As3Se3TeW2 [P312], interstitial H by r2SCAN+rVV10, against HSE06's band edges → defect's donor level, below the conduction-band bottom 0.51 eV, defect's acceptor level, above the valence-band top 0.36 eV, defect's deepest level, from the nearer band edge 0.36 eV, formation energy of interstitial H⁺ at the valence-band top 0.97 eV